Simulation summary

With r2SCAN+rVV10, we obtain for Ba₂PSbZn (space group P2₁/m) a constant-volume specific heat (Cv, 298 K) of 0.243 J/g·K. With r2SCAN+rVV10, we obtain for As₄Cd₂GeSi (space group I4̄) (remark: without LO-TO splitting) a highest optical phonon frequency at Γ of 381 cm^-1. Calculations on holes in Cs2H6TeO6Cl2 (space group P21/c) with HSE06+SOC (remark: The holes are so heavy that they may hop rather than move in bands, which the calculation assumes) yield a Seebeck coefficient (1e+18 cm⁻³ doping, 600 K) of 809 uV/K, a Seebeck coefficient (1e+19 cm⁻³ doping, 600 K) of 611 uV/K, a Seebeck coefficient (1e+20 cm⁻³ doping, 600 K) of 412 uV/K and a Seebeck coefficient (1e+21 cm⁻³ doping, 600 K) of 211 uV/K. Calculations on As₃Cs₆In (space group P2₁/m) (at a temperature of 300 K) with r2SCAN+rVV10 yield a single-grain lattice thermal conductivity κ_l (a axis, 100 nm grain) of 0.31 W m⁻¹ K⁻¹, a b-axis κ_ph within one 100 nm crystallite of 0.37 W m⁻¹ K⁻¹ and a phonon thermal conductivity in the c direction inside one 100 nm grain of 0.31 W m⁻¹ K⁻¹.